First-principles data

According to DD-PBE0 on r²SCAN geometries, an extra Co atom in amorphous ZrSiO4 (Fermi level at mid-gap) (remark: not checked against measurements; a learned potential made the glass) has a most stable charge state of 2 e.
According to r²SCAN+rVV10 on r²SCAN geometries, amorphous ZrO2 with one added Ga atom (Fermi level at mid-gap) (remark: not checked against measurements; a learned potential made the glass) has a most stable charge state of 3 e.
According to HSE06 on r²SCAN geometries, Mg_Si at the C core of the 90° Shockley partial dislocation in silicon carbide (F-43m) (Burgers vector 1/6⟨112⟩, line along ⟨110⟩, glide plane (111), core structure: glide set, with the double-period reconstruction, one defect per 12.3 Å of line) (remark: not checked against measurements) has a most stable charge state (at the core, Fermi level at mid-gap) of 0.00 e, a most stable charge state (in the bulk, Fermi level at mid-gap) of -1 e, a transition level above the bulk valence band (0/-1, at the core) of 1.26 eV, a transition level above the bulk valence band (-1/-2, at the core) of 1.79 eV, a transition level above the bulk valence band (+1/0, in the bulk) of 0.48 eV and a transition level above the bulk valence band (0/-1, in the bulk) of 0.80 eV.
At the HSE06 on r²SCAN geometries level, silicon on the phosphorus sublattice at the P-core 90° Shockley partial dislocation in gallium phosphide (F-43m) (Burgers vector 1/6⟨112⟩, line along ⟨110⟩, glide plane (111), core structure: glide set, with the double-period reconstruction, one defect per 15.4 Å of line) (remark: not checked against measurements) shows a most stable charge state (at the core, Fermi level at mid-gap) of -1 e, a most stable charge state (in the bulk, Fermi level at mid-gap) of -1 e and a transition level above the bulk valence band (0/-1, in the bulk) of 0.14 eV.
At the HSE06 on r²SCAN geometries level, Mn_Al at the As core of the 90° Shockley partial dislocation in aluminum arsenide (F-43m) (Burgers vector 1/6⟨112⟩, line along ⟨110⟩, glide plane (111), core structure: glide set, with the double-period reconstruction, one defect per 16.1 Å of line) (remark: not checked against measurements) shows a most stable charge state (at the core, Fermi level at mid-gap) of -1 e, a most stable charge state (in the bulk, Fermi level at mid-gap) of -1 e, a transition level above the bulk valence band (+1/0, in the bulk) of 0.03 eV and a transition level above the bulk valence band (0/-1, in the bulk) of 0.34 eV.
At the r²SCAN+rVV10 on r²SCAN geometries level, an extra Co atom in amorphous Ta3N5 (Fermi level at mid-gap) (remark: not checked against measurements; a learned potential made the glass) shows a most stable charge state of 2 e.
According to HSE06 on r²SCAN geometries, amorphous La2O3 with one added Zn atom (Fermi level at mid-gap) (remark: not checked against measurements; a learned potential made the glass) has a most stable charge state of 2 e.
At the DD-PBE0 on r²SCAN geometries level, amorphous HfAl2O5 with one added W atom (Fermi level at mid-gap) (remark: not checked against measurements; a learned potential made the glass; a higher charge may be more stable) shows a most stable charge state of 4 e.